When the reaction NH2N* → NH2* + N* on Mo/N-terminated β-Mo2N(001) is calculated with rev-vdW-DF2, the breaking N–N bond length in the transition state is 1.79 Å, the absolute value of the transition-state imaginary frequency, frozen slab is 482 1/cm, the Bader charge on the adsorbate in the transition state (net) is -1.08 e and the ΔZPE‡ (forward) is -0.08 eV.

When NH₂NH(a) → NH₂(a) + NH(a), HfN(100), Hf/N termination is calculated with rev-vdW-DF2 (remark: the program warned about an electronic state), the breaking N–N bond length in the transition state is 1.89 Å, the absolute value of the transition-state imaginary frequency, frozen slab is 599 1/cm, the Bader charge on the adsorbate in the transition state (net) is -0.94 e and the ΔZPE‡ (forward) is -0.11 eV.

When NHN* dissociation into NH* and N* on the N-terminated ε-TaN(10-11) surface is calculated with rev-vdW-DF2, the breaking N–N bond length in the transition state is 2.00 Å, the absolute value of the transition-state imaginary frequency, frozen slab is 447 1/cm, the Bader charge on the adsorbate in the transition state (net) is -1.79 e and the ΔZPE‡ (forward) is -0.08 eV.

When N₂(ads) → 2 N(ads) on Mo(110) covered with 12.5 NH nm⁻² (simulation cell of 1.12 nm² in the surface plane) is calculated with rev-vdW-DF2 (remark: the layer rearranges into a higher form than its reference, and a lower one may exist), the breaking N–N bond length in the transition state is 1.77 Å, the absolute value of the transition-state imaginary frequency, frozen slab is 583 1/cm, the Bader charge on the adsorbate in the transition state (net) is -1.87 e and the ΔZPE‡ (forward) is -0.06 eV.

When the reaction N2* → 2 N* on Si/Ti-terminated C54-TiSi2(131) (axes a < b < c) is calculated with rev-vdW-DF2, the breaking N–N bond length in the transition state is 1.80 Å, the absolute value of the transition-state imaginary frequency, frozen slab is 571 1/cm, the Bader charge on the adsorbate in the transition state (net) is -2.74 e and the ΔZPE‡ (forward) is -0.07 eV.

We ran rev-vdW-DF2 on the reaction N2* → 2 N* on Si-terminated TiSi(210) (axes b < c < a) and found that its breaking N–N bond length in the transition state is 1.79 Å, its absolute value of the transition-state imaginary frequency, frozen slab is 581 1/cm, its Bader charge on the adsorbate in the transition state (net) is -2.44 e and its ΔZPE‡ (forward) is -0.06 eV.

We ran rev-vdW-DF2 on N₂H₄* dissociation to 2 NH₂* on Cu(111) and found that its breaking N–N bond length in the transition state is 2.13 Å, its absolute value of the transition-state imaginary frequency, frozen slab is 267 1/cm, its Bader charge on the adsorbate in the transition state (net) is -0.34 e and its ΔZPE‡ (forward) is -0.17 eV.

We ran rev-vdW-DF2 on the cleavage reaction N₂H₄(a) → 2 NH₂(a) on the CH₂CHCH₂-covered Rh(111) facet (3.0 CH₂CHCH₂ per square nanometre) (simulation cell of 1.01 nm² in the surface plane) and found that its breaking N–N bond length in the transition state is 1.93 Å, its absolute value of the transition-state imaginary frequency, frozen slab is 283 1/cm, its Bader charge on the adsorbate in the transition state (net) is -0.08 e and its ΔZPE‡ (forward) is -0.10 eV.

We ran rev-vdW-DF2 on the reaction N2* → 2 N* on Si-terminated TaSi2(10-12) and found that its breaking N–N bond length in the transition state is 1.74 Å, its absolute value of the transition-state imaginary frequency, frozen slab is 413 1/cm, its Bader charge on the adsorbate in the transition state (net) is -2.52 e and its ΔZPE‡ (forward) is -0.06 eV.

We ran rev-vdW-DF2 on the dissociation step *NH₂NH → *NH₂ + *NH on the (0001) facet of Ru and found that its breaking N–N bond length in the transition state is 1.97 Å, its absolute value of the transition-state imaginary frequency, frozen slab is 453 1/cm, its Bader charge on the adsorbate in the transition state (net) is -0.55 e and its ΔZPE‡ (forward) is -0.13 eV.

When the reaction NHN* → NH* + N* on Ir(111) is calculated with rev-vdW-DF2, the breaking N–N bond length in the transition state is 1.86 Å, the absolute value of the transition-state imaginary frequency, frozen slab is 559 1/cm, the Bader charge on the adsorbate in the transition state (net) is -0.89 e and the ΔZPE‡ (forward) is -0.09 eV.